First-principles data

r2SCAN meta-GGA predicts that orthorhombic BaMg₂O₃ (barium magnesium oxide) (space group Cmc2₁, no. 36) has a net magnetic moment of 0.00 μB per atom.